WFe (Cmmm, orthorhombic) / PBEsol+DMFT / largest screened d-shell local moment in the paramagnetic phase 0.517 μB / largest instantaneous d-electron local moment 1.876 μB / quasiparticle mass enhancement 1.458